DFT results

Compound	Space group	Case	Theory	Remark	Result
As2 Hg3 In3 P1 Se3	Cm	-	PET-OMat-S (machine-learned potential)	-	V/N 29.6 Å^3/atom
TaW2S4	C2/m	-	DFT-PBEsol	-	ΔHf -0.70 eV per atom
Ag1 B1 Hg2 Se4	I-4	under biaxial strain of +1.6% in the (001) plane	LC-ωPBE	-	calculated electronic band gap 4.95 eV
SrAg2PbCl6	R-3	at 3 GPa	DFT-r2SCAN	-	V/N 26.2 Å^3/atom
Ga5 Ti3	Pmmm	-	DFT-PBEsol	-	density of states within about 0.2 eV of the Fermi energy 0.513 states/eV per atom
C3 Ge1 Hf4	Pm-3m	-	DFT (LDA)	-	polycrystalline longitudinal sound velocity 5.747 km s⁻¹; transverse acoustic velocity vT in polycrystalline form 3.422 km s⁻¹; Debye characteristic temperature from elastic data 470.8 K
Sb2 Sn2 Te5	P-3m1	-	rVV10	-	calculated direct band gap 0.157 eV
ScZn2Al	P4/mmm	-	OFR2	-	V/N 16.3 Å^3/atom
Nb1 Pt2 Zn1	P4/mmm	-	DFT-HSE06	without LO-TO splitting	highest phonon wavenumber at q = 0 (without LO–TO splitting) 232 1/cm
Ag2 La1 Zn1	R-3m	-	DFT-HSE06	-	density of states within about 0.2 eV of the Fermi energy 0.643 states/eV per atom; mean carrier speed at the Fermi energy 6.060 10⁵ m/s; isotropic shear modulus μ (Hill approximation) 23.21 GPa; Hill Young's modulus EH 61.78 GPa; c11 104.4 GPa; c12 54.13 GPa
N2 Ti1 Zr1	Pmmn	-	PBEsol+DMFT	-	max. long-lived d moment (PM state) 0.112 μ_B; max. d-shell μ_inst 1.429 μ_B; quasiparticle mass enhancement 1.133
Al5 In1 N4 Sb2	R3	-	DFT-PBEsol	-	V/N 17.7 Å^3/atom
Ca2 Pd1 Rh1 Zn1	Cm	-	DFT-HSE06	-	calculated electronic band gap 0.00 eV
B2 Cd1 Ge1 O6	R-3	-	DFT-HSE06	-	calculated electronic band gap 5.46 eV
Al4 C1 O4	Cmc2₁	-2% strain applied along the [010] axis	DFT-HSE06	-	calculated electronic band gap 5.16 eV
Ta4Nb5	P-3m1	on the lattice of Ta4W5	DFT-r2SCAN	-	resistivity ρ at 300 K 17.7 uOhm cm